First-principles data

According to r2SCAN molecular dynamics, one impact of a neutral 75 eV Ar atom on Si(100)-(2×1), with one Cl on each dimer atom (incident along the normal, aimed at a point 0.1 Å from the middle of the widest gap between the top atoms, on a line that passes 1.90 Å from Si 1.2 Å below the top and 0.15 Å from Si 2.5 Å below the top, slab at 0 K) (remark: one trajectory, not a mean) has a nearest approach of the impinging particle to any chlorine atom of 2.60 Å, a nearest approach of the impinging particle to any silicon atom of 1.27 Å, a maximum recoil energy of any Si target atom of 60.95 eV and a maximum recoil energy of any Cl target atom of 0.12 eV.